- NbCrCN in R3m, No. 160: r²SCAN (remark: doubtful) D(E) averaged from about 0.2 eV below to about 0.2 eV above EF 0.177 states/eV per atom, spin polarization near EF -96.08 %
- AuCu5Sn6 in P-3m1, -0.75% uniaxial strain along [0001]: PBEsol calculated band-gap energy 0.00 eV
- CuSiSb₂ in P4/mmm, No. 123: PBEsol V/N 19.5 Å3/atom
- MoW₃S₈, nanosheet, +2% in-plane uniaxial strain perpendicular to the shortest lattice vector: HSE06@PBE ionization energy 5.95 eV
- rock-salt HfC: r²SCAN (remark: without LO-TO splitting) highest Γ-point phonon frequency 420 cm-1
- ZnMg₃O₄ in P4/mmm, No. 123, -4.5% [001] uniaxial strain: LDA V/N 9.0 Å3/atom
- Co₅Ru in Amm2, No. 38, (100) biaxial strain, ε = +1.5%: PBEsol distance from Co to its farthest first-shell neighbor 2.617 Å, strain component in the direction normal to (100) -0.909 %
- SnAgAuPd in R3̄m, No. 166: PBE formation energy from the elements -0.17 eV/atom
- Ti₂ZrBa₃O₉ in Amm2, No. 38, -1% [100] uniaxial strain: PBE cell parameter a 4.060 Å, b 17.56 Å, c-axis length 5.882 Å, mass per unit volume 5.885 g/cm3, mean nearest-neighbour distance 2.126 Å, shortest Zr–neighbor distance in the first coordination shell 2.042 Å
- AlBN₂ in P3̄m1, No. 164: HSE06 calculated direct band gap 3.370 eV
- Ga₃InN₄ in P6₃mc, No. 186: PBEsol V/N 12.3 Å3/atom
- CaSrK₅P₃ in I4̄m2, No. 119: PBEsol calculated band-gap energy 0.39 eV